Simulation summary

SnZr7 (Pm-3, cubic) (spin-paired calculation) was studied in DFT (r2SCAN), where its ΔE_f equals -0.15 eV/atom.
Within r2SCAN+U, Sr4Mn2O7 (Amm2) is found to have a ΔE_f of -2.67 eV/atom.
Within r2SCAN+rVV10, CsAs4O6Cl (R3m) is found to have a ΔE_f of -1.46 eV/atom.
La2NCl3 (Ibam, orthorhombic) was studied in DFT-PBE, where its ΔE_f equals -2.24 eV/atom.
Within hybrid DFT (HSE06), Al2BeO4 (P6_3mc, hexagonal) is found to have a ΔE_f of -3.06 eV/atom. In experiments on Al2BeO4 (chrysoberyl, Pnma), the formation enthalpy is -2300.8 kJ/mol (298.15 K).
Within DFT (r2SCAN), Al3Ir2RhZr3 (P-62m, hexagonal) is found to have a ΔE_f of -0.99 eV/atom.
MoWTa3C4 (R3m, rhombohedral) was studied in DFT (r2SCAN), where its ΔE_f equals -0.46 eV/atom.
AgTlTeCl6 (P312, trigonal) was studied in r2SCAN+rVV10, where its ΔE_f equals -0.84 eV/atom.
Within DFT (r2SCAN), Sn2CuYLi4 (R3m, rhombohedral) is found to have a ΔE_f of -0.43 eV/atom.
Ru4OsIr3 (Cmmm) was studied in DFT-PBE, where its ΔE_f equals 0.00 eV/atom.
Bi2Mn (I4/mcm, tetragonal) was studied in r2SCAN+rVV10, where its ΔE_f equals 0.07 eV/atom.
HfTa4C5 (R-3m) was studied in DFT (r2SCAN), where its ΔE_f equals -0.76 eV/atom.